crystal, system, method, remark, binding energy (positive if bound) relative to 2 separate atoms of interstitial H 6.2 Å into the orthorhombic Hf0.5Zr0.5O2 (Fermi level at the CBM of orthorhombic Hf0.5Zr0.5O2) [eV]
complex of one oxygen vacancy and 2 hydrogen atoms near the interface of orthorhombic-phase Hf0.5Zr0.5O2(100) on amorphous SiO2, 1.8 Å into the orthorhombic Hf0.5Zr0.5O2 from interface 1, r2SCAN, one site in one model; not checked against measurements, 0.97